[harmonic transition-state theory on RPBE//rev-vdW-DF2] splitting of adsorbed CH3CH2CH2CH2 into adsorbed CH3CH2CH2CH and one hydrogen adatom on the silicon-terminated (210) face of HfSi (axis lengths b < c < a): base-10 logarithm of the forward reaction rate constant in s⁻¹ at 200 °C = 5.8, base-10 logarithm of the forward reaction rate constant in s⁻¹ at 300 °C = 7.1, base-10 logarithm of the forward reaction rate constant in s⁻¹ at 400 °C = 8.0, log10(k_rev/s⁻¹) at 300 °C, per site at unit coverages = 4.0
[DFT (r2SCAN)] cubic SrTiO3 (Pm-3m) with Ce on 12.5% of the Ti sites (2.1×10²¹ cm⁻³), periodic array of neutral dopants, at the undoped r2SCAN lattice, no spin-orbit coupling (remark: not checked against measurements; forms that distort the whole host were lower): number of free carriers per dopant atom in the host bands = 0.00
[r2SCAN on r2SCAN+rVV10 geometries] α-cristobalite SiO2(101) surface with 4.9 single silanol groups per nm², C atom (in C9H17N2O3Ti; bonded to H, O and 2 C; one of 2 alike) of the adsorbed product of the step O-Ti(C5H5)(NMe2)2* + O3 → O-Ti(NMe2)2(C5H5O3)* (earlier: TiCp(NMe2)3 binds at O-H and loses NMe2 as HNMe2), coverage 0.61 per nm² (remark: the product may have lower forms): C Bader charge (ground state) = 0.41 e, Bader charge of C with the core hole (hole charge included) = -0.57 e, number of electrons gained by the adsorbate on core-hole formation from Bader analysis, which overestimates the charge transfer = 0.08, highest minus lowest initial-state C 1s core-level shift (CLS) among like atoms = 0.21 eV
[optB88-vdW on rev-vdW-DF2 geometries] bare monoclinic HfO2(001), ordered monolayer of the carboxylic acid C7H5F9O2 (R-COOH → RCOO* + H*, R = 1H,1H,2H,2H-perfluorohexyl, H* on a surface anion) (remark: this kind of calculation missed its lab check; at one density or more, includes a rearrangement of the surface): SAM packing density with the lowest energy per adsorbate (1.9 vs 2.53 vs 3.79) = 1.90 molecules/nm²
[r2SCAN+rVV10] pair of magnesium atoms replacing zinc at the 180-degree domain wall on (21-30) in wurtzite ZnO, an IDB* with a kink every 2½ cells, whose step moves those kinks, charge 0, defect at (0.333, 0.667, 0) and (-0.667, -0.333, 0) of the non-polar parent's cell, one defect per 89 Å² of wall (remark: not checked against measurements): binding energy of the defect to the domain wall, positive for attraction = 0.032 eV, absolute energy difference between the two domains = 0.000 eV
[rev-vdW-DF2//r2SCAN+rVV10] Ge(111), with one H on each top Ge atom, etch step (*Ge)3Ge• + BCl3(g) → (*Ge)3GeCl + BCl2(g) (the dangling bond taking Cl from BCl3), 1.25 nm² cell (remark: not checked against measurements): reaction energy from separated reactants to separated products = 1.31 eV, relative energy of the adsorbed product state (separated reactants = 0) = 1.03 eV, desorption energy E_des of the volatile product = 0.28 eV
[PBEsol on HSE06 geometries] corundum (Al2O3), aluminum-site niobium, charge +1, spin 1/2, about C1 symmetry, nucleus: Al with 6 O at 1.84 to 1.98 Å, 3.29 Å from the atom with the most spin (remark: the isotropic part lacks core polarization): ²⁷Al Fermi contact coupling A_iso = 25.7 MHz, ²⁷Al anisotropic hyperfine constant b (A∥ = a + 2b) = 1.45 MHz
[DFT (r2SCAN)] Ru [P63/mmc], cleavage along a (0001) plane doped with Se at Ru sites, 3.95 Se per nm² or 1 per 4 primitive cells of the plane, neutral cell, cut between atomic planes 2.13 Å apart, with Se on the relaxed surface after cleaving: net Bader charge of selenium = -0.35 e, minimum Se-Ru distance = 2.49 Å, vertical position of Se with respect to the outermost host atom (positive outward) = 0.97 Å
[r2SCAN ΔSCF on r2SCAN+rVV10 geometries] Si(100)-(2×1), with one OH and one H on each dimer, and every OH on the same side of the row, Cl atom (bonded to Nb; Cl-Nb 2.33 Å; one of 4 alike) of intact adsorbed NbCl5, coverage 0.85 per nm² (remark: not checked against measurements; the surface is metastable, as it has a lower form): initial-state contribution to the Cl 2p3/2 XPS shift relative to Cl bonded to Nb in the isolated NbCl5 molecule, averaged over 5 such atoms = -1.07 eV
[r2SCAN with HSE06 band edges] rutile MgF2, magnesium-site carbon (remark: an unsure finite-size correction; the host's gap may be too narrow): (-/2-) CTL above the VBM = 7.00 eV, (-/2-) CTL below the CBM = 2.47 eV
[DFT (r2SCAN)] interstitial H in the Al2O3/Si(001) interface region, 0.8 Å into the amorphous Al2O3 from interface 2, the lower (001) face of Si against Al2O3, bonded to 1 O at charge +1, bonded to 1 Si at charge -1, Fermi level at the VBM of Si, against H2 molecules (remark: one site in one model; not checked against measurements): defect formation energy in charge state +1 = 0.38 eV
[harmonic transition-state theory on RPBE//rev-vdW-DF2] reaction Ru(C6H6)(chd)* → Ru(cyclo[CH2CHCHCHCHCH])(C6H6)* + H* on Al-terminated RuAl(100) precovered with 4.3 C2H5 per nm², 1.61 nm² cell, chd: 1,3-cyclohexadiene (remark: may be too fast, as any rise to the separated fragments isn't counted; the reactant is unbound in this method, so this means little): base-10 logarithm of the forward reaction rate constant in s⁻¹ at 200 °C = -1.5, base-10 logarithm of the forward reaction rate constant in s⁻¹ at 300 °C = 0.9, base-10 logarithm of the forward reaction rate constant in s⁻¹ at 400 °C = 2.6
[rev-vdW-DF2] elementary step SiH3CH3* → CH3* + SiH3* on the Si-terminated C54-TiSi2(111) slab bearing 1.7 C6H6 species per nm², 1.82 nm² cell (remark: this method missed its lab check on clean surfaces' barriers): reverse barrier referenced to the products adsorbed separately = 0.74 eV, apparent activation energy relative to the gas-phase reactant = 0.33 eV
[PBE0-D3(BJ)//ωB97X-D3(BJ)] gas-phase silylation Ni(CH2CHCH2)Cp + Si2Cl6 → Ni(SiCl3)Cp + SiCl3CH2CHCH2 (remark: not checked against measurements; a ground state's spin is unsure): ΔH_r(T = 298 K) = 15.4 kJ mol⁻¹
[a mean-field microkinetic model on optB88-vdW//rev-vdW-DF2 (worse than guessing on published processes)] W deposition on W(110) by thermal ALD (first pulse W((CH3)3CN)2(N(CH3)2)2, second pulse HCOOH), doses: 10 Pa for 2 s then 100 Pa for 10 s, with 5 s purges (remark: this model missed its lab check; the model has no sink for the precursor's carbon, so any that stays limits growth; saturation is unsure, as dense layers rebuild the surface; no growth of W, with solid C favoured; that may be false, as this functional puts deposition too far uphill): net W atom uptake per ALD cycle at 100 °C = 0.00 atoms/nm²
[DFT (PBEsol)] Mo [Im-3m], randomly distributed substitutional Cu on Mo sites, 12.0 per 100 lattice sites: shortest Cu–Cu distance = 2.56 Å, minimum interatomic distance r_min for Cu-Mo pairs = 2.61 Å, shortest Mo–Mo distance = 2.56 Å